Calculated properties

[DFT (LDA)] monoclinic ordered Sn₂.₅Ge₀.₅N₄ (Pm, #6) (remark: doubtful: it includes the strain energy of another functional's geometry): mixing energy relative to Sn₃N₄ and Ge₃N₄ in the P63/m structure = 30.93 meV/atom
[hybrid DFT (HSE06)] ZnCo2S4 (I41/amd), P substituting for S, 1 in 16 (remark: doubtful): total spin moment per cell = 0.000 μB, largest atomic spin magnetic moment = 0.001 μB
[DFT-PBE] trigonal TaMoSe₃Te (P3m1, #156) (remark: doubtful): electronic density of states near the Fermi level (within about 0.4 eV) = 0.420 states/eV per atom
[DFT (LDA)] orthorhombic TiTaSi₄ (F222, #22), (110) surface, t_film = 6.2 Å: surface energy σ = 2.83 J/m^2